Compound	Space group	Case	Method	Remark	Result
Ti(OH)3-NHTi(OH)3 + OH⁻ reaction in water (Ti–N cleavage, cluster model of an oxidized Ti nitride surface)	-	explicit solvation by 3 extra waters, 1 molar etchant, hydrolytic mechanism	PBE0-D3(BJ)/SMD//B3LYP-D4	this method missed its lab check; the metal has fewer neighbors than in many solids, so may react far more easily than its film; the metal may hold too few waters; ωB97M-V's barriers on metals are below measured ones; forms with a further bridge, which can be much lower, were left out	Δ‡G at 25 °C (greatest increase from the reactants or any preceding local minimum) 6.4 kJ/mol; per-bond log10 TST rate (rate in s⁻¹) for 1 M etchant at T = 25 °C 11.7
TiSi2	Cmcm	Pd migration by the vacancy mechanism, on Ti's site, paired with a vacancy of Ti, axes a < c < b	RPBE on r2SCAN geometries	the same calculation in r2SCAN missed its lab check	extrinsic diffusion activation energy (fixed vacancy concentration) 3.63 eV
bare Pd(111)	-	C atom (bonded to 3 H and C) of intact adsorbed EtOH, coverage 0.95 per nm²	PBEsol ΔSCF on r2SCAN+rVV10 geometries	not checked against measurements	core-level C 1s binding-energy shift (relative to C bonded to 3 H and C in gaseous EtOH, after adding the adsorbate-free surface's work function) -1.26 eV
monoclinic zirconia	P21/c	Sc–Ta complex (Sc_Zr–Ta_Zr), charge -1, spin 1/2, about C1 symmetry, nucleus: Sc with 7 O at 2.07 to 2.36 Å, part of the defect, 3.27 Å from the atom with the most spin	PBEsol on HSE06 geometries	not checked against measurements	CQ(⁴⁵Sc) -9.60 MHz
gaseous Mn(EtCp)(OH)	-	name: (ethylcyclopentadienyl)(hydroxo)manganese	binary-encounter-Bethe (BEB) theory on G0W0 levels//ωB97X-D3(BJ)	not checked against measurements	⟨σ_ion v⟩ for Maxwellian electrons at kT_e = 2 eV 8.1e-16 m³/s; ⟨σ_ion v⟩ for Maxwellian electrons at kT_e = 3 eV 5.5e-15 m³/s; ⟨σ_ion v⟩ for Maxwellian electrons at kT_e = 5 eV 3.2e-14 m³/s; ⟨σ_ion v⟩ for Maxwellian electrons at kT_e = 10 eV 1.6e-13 m³/s
Si0.5Ge0.5(100) with coadsorbed OH (on every dimer Si) and H (on every dimer Ge) in an alternating-side pattern along the row	-	etch step (*GeH)(*Si)2Si(OH) + HBr(g) → (*GeH)(*Si)2SiBr + H2O(g) (HBr replacing OH), 1.22 nm² surface cell, reaction at Si breaking its 1.66 Å bond, initial-state bond distances 1.66 Å (O), 2.35 Å (Si), 2.36 Å (Si) and 2.47 Å (Ge)	r2SCAN+rVV10	one random arrangement of the alloy	barrier ZPE correction (referenced to the adsorbed initial state) 0.09 eV; zero-point energy correction to the TS energy with respect to the isolated reactants 0.14 eV; ΔZPE for reactant adsorption 0.05 eV; ΔE_ZPE (separated reactants → separated products) 0.07 eV
Ru substituting for Co at the B20 CoSi(001)/Ti-terminated TiN(111) coincidence interface	-	area per solute 1.15 nm², supercell with 6:15 surface cells, rotation angle 0°, in-plane strains in TiN of 1.5% and -2.4%	DFT (PBEsol)	the same calculation in r2SCAN missed its lab check; an idealized interface, with no sites tried inside the TiN; the interface was relaxed in a higher electronic state; the conductor would break within itself first	Rice-Wang change in work of separation per solute atom, solute on the CoSi fracture surface (negative if embrittling) 0.34 eV
2 Zr_Mg + 4 Li_Mg in 16-formula-unit rock-salt MgO	-	lowest-energy ordering found, zero-stress cell, space group C2/m, pseudocubic lattice parameters a ≤ b ≤ c, single domain at 0 K under fixed strain	DFT (LDA)	not checked against measurements; r2SCAN+rVV10 misses the rise in permittivity seen in real (Be,Mg)O films	large-signal εr (E ∥ a, ±1 MV/cm) 13.5; change in a-axis polarization from 0 to 1 MV/cm 1.11 μC cm⁻²; volumetric energy density on charging to 1 MV cm⁻¹ along a 0.56 J/cm³
tetragonal germanium dioxide	-	As–H complex (As_Ge–H_i), charge +1, spin 1/2, about C1 symmetry, nucleus: O with 2 Ge at 1.88 to 1.89 Å and 1 As at 1.92 Å, 1.92 Å from the atom with the most spin	hybrid DFT (HSE06)	this charge is never the stable one	p contribution to the site's PAW-sphere spin magnetisation 0.068 electrons
Si (silicon)	-	Pt–Se complex (Pt_Si–Se_Si), charge 0, spin 1, about C3v symmetry, nucleus: Pt with 3 Si at 2.31 to 2.32 Å and 1 Se at 2.50 Å, part of the defect and with the most spin	r2SCAN on HSE06 geometries	transition-metal guests' couplings missed their lab check; the ground state is unsure; sensitive to the k-mesh; rough, as it's sensitive to the k-mesh; the orbital term is left out, and may be large; in a test radical the isotropic part was over 25% off the all-electron value	anisotropic ¹⁹⁵Pt hyperfine coupling constant b (A∥ = a + 2b) -140 MHz
amorphous InZnO_x (In/Zn = 1/5)	-	O atom (bonded to 2 In and 2 Zn; 3.45 Å from the defect) at an O vacancy with one H 2.2 Å away (charge -1; as H on metal; the missing O was bonded to 4 Zn; the metals nearest to the vacant site are Zn at 1.6 Å, Zn at 1.6 Å, Zn at 1.9 Å, Zn at 2.3 Å and Zn at 3.4 Å)	DFT (r2SCAN)	such values missed their lab check; a learned potential made the glass; it may ionize in a larger cell; metals trap two of the electrons, and in HSE06 such forms are almost never as stable as charge +1	¹⁷O quadrupolar coupling constant C_Q 2.10 MHz; electric field gradient asymmetry parameter 0.76
Pb2ZrTiO6 (PZT 50/50)	R3m	Co interstitial (Co_i)	DFT (r2SCAN)	a lower state may be missing; this charge state isn't settled	Co site-projected magnetic moment inside the PAW augmentation sphere, defect charge +7 1.96 μ_B; Co site-projected magnetic moment inside the PAW augmentation sphere, defect charge +5 1.44 μ_B; Co site-projected magnetic moment inside the PAW augmentation sphere, defect charge +3 1.64 μ_B; Co site-projected magnetic moment inside the PAW augmentation sphere, defect charge +2 0.86 μ_B; Co site-projected magnetic moment inside the PAW augmentation sphere, defect charge 0 1.28 μ_B